Simulation summary

compound & system & method & remark & result \\
\hline
the first transition state in the aqueous cleavage of the Al-N bond of Al(OH)2(H2O)-NHAl(OH)2(H2O) (a cluster model of AlN) by H2PO4⁻ & 3 further explicit waters, etchant at 1 mol/L, a path on which the metal first binds the new group; at this point: Al-O forms & ωB97M-V/SMD//B3LYP-D4 & - & bond order (Wiberg) of the Al–N linkage to the departing fragment 0.47; IAO net charge q(Al) of the central atom 1.53 e; net atomic charge of the leaving N from IAO population analysis -1.06 e; Wiberg bond index (WBI) for the incipient Al–O bond 0.10 \\
intermediate in the aqueous cleavage of the Al-N bond of Al(OH)2(H2O)-NHAl(OH)2(H2O) (a cluster model of AlN) by HO2⁻ (keeping its O-O bond) & 3 further explicit waters, etchant at 1 mol/L, a path on which the metal first binds the new group; at this point: with the bond whole and a new group other than water on the metal & ωB97M-V/SMD//B3LYP-D4 & - & bond order (Wiberg) of the Al–N linkage to the departing fragment 0.47; IAO net charge q(Al) of the central atom 1.51 e; net atomic charge of the leaving N from IAO population analysis -1.05 e \\
third transition state in the aqueous cleavage of the Al-N bond of Al(OH)2(H2O)-NHAl(OH)2(H2O) (a cluster model of AlN) by HF2⁻ with NH4⁺ & 3 further explicit waters, etchant at 1 mol/L, its parts already together, a path on which the metal first binds the new group; at this point: Al-N breaks & ωB97M-V/SMD//B3LYP-D4 & - & bond order (Wiberg) of the Al–N linkage to the departing fragment 0.07; IAO net charge q(Al) of the central atom 1.53 e; net atomic charge of the leaving N from IAO population analysis -1.10 e \\
first transition state in the aqueous cleavage of the Al-N bond of [Al(OH)3-NH2]⁻ (a cluster model of AlN in an alkali) by HF2⁻ & 3 further explicit waters, etchant at 1 mol/L, a path on which the metal first binds the new group; at this point: Al-F forms & ωB97M-V/SMD//B3LYP-D4 & continuum solvation is poor at so high a charge & bond order (Wiberg) of the Al–N linkage to the departing fragment 0.38; IAO net charge q(Al) of the central atom 1.48 e; net atomic charge of the leaving N from IAO population analysis -0.81 e; Wiberg bond index (WBI) for the incipient Al–F bond 0.12 \\